monoclinic HgAg$_2$SiS$_3$Te in Cm, monoclinic; GGA-PBEsol; ΔH$_f$: -0.26 eV atom⁻¹
rhombohedral MoVS$_2$Te$_2$ in R3m, rhombohedral; rev-vdW-DF2; calculated energy band gap: 0.00 eV
orthorhombic Sc$_2$GaB$_2$P$_4$N in Imm2, orthorhombic; r²SCAN; ΔH$_f$: -0.66 eV atom⁻¹
trigonal AlBNSb in P3m1, trigonal, at 4 GPa; rev-vdW-DF2; average DOS within approximately ±0.4 eV of the Fermi level: 0.155 states/eV per atom
trigonal AlIn$_2$PAs$_2$ in P$\bar{3}$m1, trigonal; BEEF-vdW; average volume per atom: 21.7 A^3/atom
Ba2CaUO6 in Fm-3m; GGA-PBEsol; calculated minimum direct band gap: 2.266 eV
trigonal Cd$_6$STe$_5$ in P3m1, trigonal; DFT-LDA (remark: doubtful: the gap is so narrow that the bands may be inverted); hole effective mass m$_h$* harmonically averaged over directions: 0.128 m_0
orthorhombic FeBaN$_3$ in Pmc2$_1$, orthorhombic; PBEsol+DMFT; long-time d-shell moment in the paramagnet (maximum over sites): 0.406 μ_B; maximum instantaneous local moment of a d shell: 1.783 μ_B; quasiparticle mass enhancement: 1.556
tetragonal Ni$_3$Pd$_2$PtFe$_4$ in P4mm, tetragonal; DFT-LDA (remark: doubtful: it includes the strain energy of another functional's geometry); ΔH$_f$: 0.02 eV atom⁻¹
cubic Sc$_4$PbBaO$_8$ in F$\bar{4}$3m, cubic; SevenNet-0 (machine-learned potential) (remark: without LO-TO splitting); maximum zone-center phonon frequency (no LO-TO splitting): 613 cm⁻¹
orthorhombic Pt$_3$Rh in Pmmn, orthorhombic; MS-B86bl (remark: doubtful: it includes the strain energy of another functional's geometry); ΔH$_f$: 0.05 eV atom⁻¹
tetragonal ZrSiS$_4$ in I4$_1$/a, tetragonal; r²SCAN; calculated energy band gap: 0.93 eV
CdGeCl6 in R-3, on the lattice of CdSnCl6; HSE; calculated energy band gap: 2.67 eV
Cu2CdIn2Se5 in Cm, -1.6% biaxial strain in the (001) plane; r²SCAN; ΔE vs. the undeformed cell: 2.755 meV/atom; mean in-plane stress (negative in compression): -1.101 GPa
Ga6AlN3As4 in Imm2; vdW-DF2; calculated energy band gap: 0.00 eV
tetragonal YCaSe$_2$ in P4/mmm, tetragonal; HSE (remark: doubtful: it includes the strain energy of another functional's geometry); E − E(R$\bar{3}$m): -2.36 meV/atom
orthorhombic PtV$_3$B$_4$ in Pmmm, orthorhombic; r²SCAN; average DOS within approximately ±0.2 eV of the Fermi level: 0.750 states/eV per atom
monoclinic ordered Hf$_{0.5}$Ti$_{0.5}$S$_{1.5}$Se$_{0.5}$ in Cm, monoclinic; r2SCAN+D3(BJ); calculated energy band gap: 0.47 eV
BaRhO6I in P312; HSE (remark: doubtful: two programs disagree under PBEsol); calculated energy band gap: 3.69 eV
trigonal SiC in P3m1, trigonal, -2% uniaxial strain along [1-100]; mBJ; electron effective mass: 0.40 m_0; vs experiment: unstrained SiC (6H, P63mc): electron mass = 0.61 m_e
Sc2CoRh3Sn2 in Fmmm, +1.5% uniaxial strain along [100]; r²SCAN; maximum first-shell bond length around rhodium: 3.018 angstrom; average strain perpendicular to the loading direction: -0.541 %
trigonal Pt$_3$Co$_4$Nb$_2$ in P$\bar{3}$m1, trigonal; DFT-LDA; magnetization M: 0.22 μ_B/atom
monoclinic ZrYBa$_2$O$_6$ in C2/m, monoclinic, at 5 GPa; DFT-LDA (remark: doubtful: the average over energy may be far from the value at the Fermi level itself, and can even change the other way); average DOS within approximately ±0.2 eV of the Fermi level: 1.037 states/eV per atom
TaMnNiRh in I-4m2; TM; magnetization M: 0.00 μ_B/atom